First-principles data

HSE06 gives a neutral La vacancy defect in ordered LaIr₂Ge₀.₅Si₁.₅ [#115] (30-site supercell) a density of states N(E) averaged over approximately E_F ± 0.4 eV of 0.414 states/eV per atom.
LDA gives a La-on-Mo substitution in beta-molybdenum digermanide (1-in-9 replacement) a density of states N(E) averaged over approximately E_F ± 0.4 eV of 0.352 states/eV per atom.
r²SCAN predicts that lead(II,IV) oxide [#55] has a cell length a of 6.953 Å, a lattice parameter b of 9.947 Å and a cell length c of 3.449 Å.
AM05 predicts that cubic SrSnO3 [Pm-3m] has a compression modulus of 149 GPa.